Simulation summary

Q: What does PET-MAD-S 1.6 (machine-learned potential) give for Sc2ZrAl6 (P6/mmm)?
A: The formation energy is -0.51 eV/atom.

Q: What does DFT (PBEsol) give for monoclinic Ta₂S₃ (P2₁/m)?
A: The elastic Debye temperature is 335.3 K.